Calculated properties

When VPtTe4 in P2/m is calculated with r2SCAN+rVV10, the average DOS within approximately ±0.2 eV of the Fermi level is 0.416 states/eV per atom, the degree of spin polarisation around EF is 24.68 % and the largest local spin magnetic moment μ_spin is 1.845 μB.

When hexagonal YSi2 (biaxial ε∥ = +1%, (0001) plane) is calculated with PBEsol+SOC, the average DOS within approximately ±0.2 eV of the Fermi level is 0.608 states/eV per atom.

When SbNbO4 in P-4m2 is calculated with GGA-PBEsol, the ΔEf is -1.92 eV per atom.

When InGaAl2O6 in Cm (+0.5% biaxial strain in the (001) plane) is calculated with LDA, the longest O–X distance (X = first-shell neighbor) is 2.067 Å and the out-of-plane strain normal to (001) is -0.460 %.

When Ga2AlPAs2 in P3m1 (uniaxially strained by +1.2% along [0001]) is calculated with MACE-MPA-0 (machine-learned potential), the volume is 22.7 Å³/atom.

We ran LDA on Sn3ZnO4 in R3m and found that its lowest optical phonon frequency at Γ (imaginary shown as negative) is 38.22 cm⁻¹.

When TiTaO4 in P-4m2 (under 4.5 GPa) is calculated with GGA-PBEsol, the magnetic moment per atom is 0.15 μB/atom.

When EuFe4Ge2 in P42/mnm is calculated with PBE+U, the unit-cell parameter a is 8.013 Å and the length of lattice vector c is 3.443 Å.

When CsKSnCl6 in P4/nmm is calculated with LDA (remark: doubtful: it includes the strain energy of another functional's geometry), the ΔEf is -1.82 eV per atom.

We ran MACE-MPA-0 (machine-learned potential) on TiMo4Cr3N8 in P3m1 (under 2 GPa) and found that its volume is 9.4 Å³/atom.

We ran GGA-PBE on In in Im-3m and found that its average DOS within approximately ±0.2 eV of the Fermi level is 0.454 states/eV per atom, its average Fermi velocity is 15.39 10⁵ m/s, its elastic constant C11 is 33.41 GPa, its elastic constant C12 is 34.11 GPa and its elastic constant C44 is 9.09 GPa.

We ran HSE06 on GeSi3 in P-6m2 (+1.5% biaxial strain in the (11-20) plane, other dimensions held) and found that its computed band gap is 0.90 eV.